Q: What does HSE06 hybrid DFT give for CdKP (space group P6$_{3}$/mmc, hexagonal)?
A: The calculated smallest direct gap is 0.967 eV.